Calculated properties

According to r2SCAN, tetragonal Ba₂NiPdN in No. 123 (remark: metallic, and in good metals electrons carry most of the heat) has a bulk over shear modulus of 2.21, a longitudinal sound speed of 3.98 km/s, a transverse sound speed of 2.12 km/s, a mean sound speed of 2.36 km/s, a Debye temperature of 247 K and a minimum lattice thermal conductivity of 0.57 W/(m K).